## beta-tin Ge in I41/amd
r²SCAN results
remark: doubtful: it includes the strain energy of another functional's geometry
energy relative to the lonsdaleite phase: 335.4 meV atom⁻¹